transition state of carbon in-diffusion at the silicon-terminated Mo3Si(110) surface, carbon coverage 1.5 nm⁻², connecting the most favorable sites on the surface and at most 2.15 Å beneath it / rev-vdW-DF2 / C vibrational frequency (lower of two transverse modes, frozen lattice) 334 cm^-1 / higher frequency of the two C modes orthogonal to the reaction coordinate in a rigid host 757 cm^-1
complex of one oxygen vacancy and 2 fluorine atoms near the a-HfO2/a-InGa3Zn2O8 interface, 1.4 Å from interface 1 on the amorphous InGa3Zn2O8 side / HSE06 hybrid DFT (remark: one site in one model; includes a wider rearrangement of the stack; a lower structure may be missing; not checked against measurements) / binding energy of 2 F atoms relative to separate interstitials 5.4 Å into amorphous InGa3Zn2O8 (positive if bound), Fermi level at the amorphous InGa3Zn2O8 valence-band edge -5.55 eV / dissociation energy into 2 separate interstitial F atoms 5.4 Å into amorphous InGa3Zn2O8 (positive if bound), Fermi level at midgap in amorphous InGa3Zn2O8 0.17 eV / BE (positive if bound) vs. 2 separate interstitial F 5.4 Å into a-InGa3Zn2O8, E_F set at the a-InGa3Zn2O8 CBM 1.25 eV
W(110) with Zn in a quarter of its top layer / r²SCAN+rVV10 (remark: the added element's arrangement is assumed) / d-band center position of W in the first atomic layer, with E_F as zero 0.06 eV / d-band center position of Zn in the first atomic layer, with E_F as zero -6.69 eV
amorphous SiO2 with 4.1 OH per nm², C atom (in a molecule with no bond to the surface; bonded to 2 H, O and C) of intact adsorbed BuOH, coverage 0.69 per nm² / r²SCAN+rVV10 (remark: one small patch, and a learned potential made the glass; the surface is metastable, as it has a lower form) / d(C–H) 1.10 Å / d(C–O) 1.44 Å / d(C–C) 1.51 Å / height relative to the topmost heavy atom of the surface before adsorption 0.4 Å
chlorine incorporated in place of oxygen in an amorphous Ga-Zn-O network (Ga-to-Zn ratio of 2 to 1), at an O site with original bond lengths of 1.84 and 1.88 Å (Ga–O) and 1.96 Å (Zn–O), E_F at the CBM, relative to ½Cl2 and ½O2 / HSE06 hybrid DFT (remark: a learned potential made the glass; not checked against measurements; one site in one model; includes a lasting rearrangement of the glass) / E^f (q = -1) 2.91 eV
two-atom system of uncharged Mn and Ir in free space, lowest potential curve found, separated-atom asymptote set to zero / scalar-relativistic LDA (remark: not checked against measurements; lacks spin-orbit coupling, which matters here) / pair interaction energy at an interatomic distance of 1 Å 132.7 eV / pair interaction energy at an interatomic distance of 1.1 Å 77.29 eV / pair interaction energy at an interatomic distance of 1.2 Å 43.62 eV / pair interaction energy at an interatomic distance of 1.3 Å 23.39 eV / pair interaction energy at an interatomic distance of 1.4 Å 11.42 eV / pair interaction energy at an interatomic distance of 1.5 Å 4.444 eV
wurtzite BeO, oxygen-site sulfur, neutral defects, 1 × 10²⁰ cm⁻³, directionally averaged / r²SCAN + T-matrix and Boltzmann transport (remark: this method missed its lab check) / κ_lat(200 K) 338 W m-1 K-1 / κ_lat(400 K) 161 W m-1 K-1 / κ_lat(600 K) 107 W m-1 K-1
breakup of surface-bound Al(CH3CH(CH2)CH3)Br2 into surface-bound Al(CH3CH(CH2)CH3)Br and one Br adatom on aluminum-terminated gamma-TiAl(110) / r²SCAN+rVV10//rev-vdW-DF2 (remark: this method puts whole depositions too far uphill; the slab's lower magnetic state isn't used) / reaction energy for separately adsorbed reactants and products 0.14 eV
SeCl + H⁺ + 2e⁻ channel in the electron ionization of gas-phase SeHCl / PBE0-D3(BJ)//ωB97X-D3(BJ) (remark: not checked against measurements) / thermochemical reaction threshold ΔE(0 K) 16.55 eV
fluorine-passivated Si(100)-2×1 surface with one fluorine atom on each dimer atom, etch step (*Si)2CF2 + HF(g) → (*Si)CHF2 + *SiF (HF breaking the C-Si back bond; once the site has reacted with 1 F2; C in place of the reacting Si atom), 1.18 nm² surface cell / r²SCAN+rVV10 (remark: not checked against measurements) / binding energy of the reactant to the surface (negative if bound) -0.35 eV / E(product) − E(separated reactants) -1.24 eV
diamond (C), complex formed by a substitutional nitrogen atom and a substitutional oxygen atom, global-minimum configuration found for each charge state / DD-r²SCAN / minimum principal component of the elastic dipole tensor, charge state +1, Fermi level at the valence band maximum (positive for expansion) -5.7 eV / middle eigenvalue of the elastic dipole tensor, charge state +1, E_F at the valence band maximum (positive for lattice expansion) -5.7 eV / highest elastic dipole principal value for the defect with charge +1, Fermi level at the top of the valence band (expansion positive) 27.9 eV
Pt(MeCp)Me3 adsorbed on bare monoclinic ZrO2(-111), adsorbed without dissociation, 0.75/nm² / r²SCAN+rVV10 / deformation energy of the surface 0.11 eV / deformation energy of the adsorbate 0.12 eV / adsorbate-surface interaction energy E_int at the adsorbed geometry -1.31 eV / nonlocal dispersion contribution to the adsorption energy -0.62 eV
am-InGaZnO4, O atom (bonded to 1 In, 1 Ga and 2 Zn; 2.77 Å from the defect) at an O vacancy holding one H (charge +1; as H on metal; the missing O was bonded to 1 In, 1 Ga and 2 Zn; nearest metals Ga at 1.9 Å, In at 2.3 Å, Zn at 2.6 Å, Zn at 3.1 Å and In at 3.6 Å) / r2SCAN meta-GGA (remark: such values missed their lab check; a learned potential made the glass; includes a lasting rearrangement of the glass) / ¹⁷O C_Q -2.61 MHz / quadrupole asymmetry parameter η 0.80
β-Si3N4(0001) with 6.0 NH2 and 6.0 NH per nm², Si atom (in Cl2H2NSi; bonded to N and 2 Cl, and to N of the surface) of the adsorbed product of the step N-SiCl3* + NH3 → N-SiCl2(NH2)* + HCl (earlier: SiCl4 binds at N-H and loses Cl as HCl), coverage 0.67 per nm² / r²SCAN on r²SCAN+rVV10 geometries (remark: the product may have lower forms) / atoms-in-molecules (AIM) charge on Si in the ground state 3.00 e / q_Bader(Si) with the core hole (hole charge included) 2.74 e / adsorbate Bader electron gain in the core-hole state (overstates charge transfer) 0.35
structurally amorphous Al2Ti, quenched from the melt / DFT (PBEsol) (remark: a learned potential made the glass) / Ti-to-closest-Ti separation (typ.) 2.85 Å / typical separation between each Ti atom and its closest Al atom 2.66 Å / Al-to-closest-Al separation (typ.) 2.61 Å
gaseous CoBr(CO)3, name: bromotricarbonylcobalt / ωB97M-V//ωB97X-D3(BJ) (remark: a ground state's spin is unsure) / energy change of the cation on relaxation from the neutral geometry -0.48 eV / anion energy change on optimisation from the neutral molecule's geometry -0.56 eV
bare Rh(111), C atom (in C2H6N; bonded to 3 H and N; one of 2 alike) of reacted Sn(NMe2)4 (split into C6H18N3Sn (on Rh) and C2H6N (on Rh)), coverage 1.01 per nm² / RPBE ΔSCF on r²SCAN+rVV10 geometries (remark: not checked against measurements; other products may be lower) / C 1s BE shift vs. C bonded to 3 H and N in Sn(NMe2)4(g) (WF of adsorbate-free surface added) -0.71 eV
RhSi [Pnma, orthorhombic], off-center N on Rh's site / RPBE + defect scattering theory (remark: not checked against measurements; only the initial slope, as a whole at.% may add far less; may depend on the cell's size) / direction-averaged residual resistivity per atomic percent in the dilute limit 223 μΩ cm per at.%
WC [P-6m2, hexagonal], structure type WC, tensile axis ∥ [10-10], other σ_ij = 0 / r2SCAN meta-GGA / minimum acoustic wave modulus ρv_min² (20% strain in tension) 32.3 GPa
reactant complex of the gas-phase reaction MoH2Cp2 + cyclo[OSiH2OSiH2OSiH2OSiH2] → MoH(OSiH2OSiH2OSiH2OSiH3)Cp2, singlet; second reactant: a molecular model of a siloxane ring of four Si; surface modeled: silica / PW6B95-D3(BJ)//ωB97X-D3(BJ) (remark: not checked against measurements) / enthalpy relative to the separated reactants at 298 K -40.0 kJ/mol
bimolecular oxidative-addition reaction between Co(CO)3(g) and H2O(g) producing CoH(OH)(CO)3(g) / transition-state theory with Eckart tunneling on r²SCAN-D4//ωB97X-D3(BJ) (remark: the same calculation in ωB97M-V missed its lab check on rates; may be far slower at low pressure) / log₁₀[k_∞(100 °C)/(cm³ molec⁻¹ s⁻¹)] -22.4 / log₁₀[k_∞(200 °C)/(cm³ molec⁻¹ s⁻¹)] -20.3 / log₁₀[k_∞(300 °C)/(cm³ molec⁻¹ s⁻¹)] -18.8 / log₁₀[k_∞(400 °C)/(cm³ molec⁻¹ s⁻¹)] -17.8
amorphous In-Ga-Zn oxide (In:Ga:Zn = 2:1:2), Zn atom (bonded to 4 O; 3.40 Å from the defect) at an O vacancy (charge 0; the missing O was bonded to 1 In and 2 Ga; nearest metals Ga at 1.2 Å, In at 1.9 Å, Ga at 2.1 Å, Ga at 3.3 Å and Zn at 3.4 Å) / HSE06 on r²SCAN geometries (remark: such values missed their lab check; a learned potential made the glass; it may ionize in a larger cell) / QCC C_Q for Zn-67 -24.3 MHz
CHCCH/Mo(110) / r²SCAN+rVV10//rev-vdW-DF2 (remark: the same calculation in rev-vdW-DF2 missed its lab check) / formation energy w.r.t. CH4(g) + H2(g) 2.25 eV
H2S adsorbed on bare GaAs(110), coverage 0.74 per nm², intact / ωB97M-V//r²SCAN+rVV10 (remark: the same calculation in r2SCAN+rVV10 missed its lab check) / E_ads (negative for stable adsorption) -0.75 eV
orthorhombic GeSe, germanium-site copper, Δμ_i = 0 for all elements, relative to the elemental phases / HSE06 hybrid DFT (remark: not checked against measurements) / formation energy with the Fermi level at midgap -0.09 eV / thermodynamically stable charge state at E_F = E_VBM + E_g/2 -1 e / defect formation energy ΔH_D,q (q = 0, E_F = E_V) 0.54 eV / defect formation energy ΔH_D,q (q = -1, E_F = E_V) 0.59 eV
one Li atom on suspended single-layer 1T-HfS2 with a closest-spaced pair of V_S, one per face / RPBE on r²SCAN+rVV10 geometries (remark: the same calculation in r2SCAN+rVV10 missed its lab check) / transition-state energy for penetration relative to the free atom -0.44 eV / energy at the through-sheet saddle point with respect to an adatom on the defect-free sheet 2.16 eV
fluorine-doped silicate glass (SiOF) with 7 at% F (Si36F8O68 supercell), one Ne atom, at the bottleneck of one cell, in a ring of 8 Si and 8 O atoms, centered 1.78 Å from the nearest atom of the unperturbed glass, shortest contact Ne–F 2.37 Å / transition-state theory on r²SCAN+rVV10 (remark: not checked against measurements; the glass is a bond-switching model; the top is approximate, as no saddle converged; uncertain by an order of magnitude or more; a real film may be far more permeable) / log_10 of the 25 °C dilute-gas permeability through that cell, expressed in mol s⁻¹ m⁻¹ Pa⁻¹ -19.6 / log_10 of the 200 °C dilute-gas permeability through that cell, expressed in mol s⁻¹ m⁻¹ Pa⁻¹ -17.4 / log_10 of the 400 °C dilute-gas permeability through that cell, expressed in mol s⁻¹ m⁻¹ Pa⁻¹ -16.3 / log_10 of the 900 °C dilute-gas permeability through that cell, expressed in mol s⁻¹ m⁻¹ Pa⁻¹ -15.1
reactant complex of the gas-phase ligand exchange Ir(acac)(cod) + AlH3 → IrH(cod) + AlH2(acac), singlet; acac: acetylacetonate, cod: 1,5-cyclooctadiene / PBE0-D3(BJ)//ωB97X-D3(BJ) (remark: not checked against measurements) / enthalpy relative to the separated reactants at 298 K -76.5 kJ/mol
borophosphosilicate glass (Si28B6P4O75, B:P:Si = 3:2:14), reaction P-O + H2 → P-H + H-O of one molecule with one P-O bond, 3 typical bonds, averaged / PBE0-D3(BJ) on r²SCAN+rVV10 geometries (remark: barely checked against measurements; the glass is a bond-switching model; probably about 0.2 eV too low, to judge by coupled cluster on molecules; the H passes by way of another atom; at some sites a higher saddle may lie on the way) / transition-state energy relative to the gas-phase molecule and pristine glass 2.12 eV / ΔE‡ relative to the molecule's lowest minimum beside the bond 2.12 eV
AlAs [F-43m, cubic], coherent twin boundary on (111), rotational twin, ε_xx = ε_yy = +2% (x, y in the twin plane) / LDA on r²SCAN geometries / change in electron potential energy across the fault in the direction of the cation face 0.031 eV
amorphous gallium-zinc oxide (1:1 Ga:Zn), Ga atom (neighbours O at 1.81, 1.83, 1.86 and 1.88 Å; nearest metal Ga at 3.00 Å; 4.43 Å from the defect) at an O vacancy (charge +1; the missing O was bonded to 3 Ga; nearest metals Ga at 1.9 Å, Ga at 2.3 Å, Zn at 2.8 Å, Ga at 3.0 Å and Zn at 3.4 Å) / HSE06 on r²SCAN geometries (remark: not checked against measurements; a learned potential made the glass; this method's Ga and In couplings were 30 to 70% too small in two measured radicals; the isotropic part lacks core polarization; this form is never the stable one in HSE06) / isotropic hyperfine coupling a_iso of gallium-69 95.0 MHz / smallest-magnitude principal component of the ⁶⁹Ga HFC tensor 92.0 MHz / ⁶⁹Ga hyperfine principal value (intermediate in magnitude) 93.0 MHz / ⁶⁹Ga hyperfine tensor eigenvalue of greatest magnitude 101 MHz
Ru self-diffusion along the Σ7 (21-30)[0001] symmetric tilt grain boundary in hcp Ru / r2SCAN meta-GGA (remark: this method missed its lab check; may depend on the cell's width) / activation energy difference relative to bulk diffusion, along the easiest direction -3.17 eV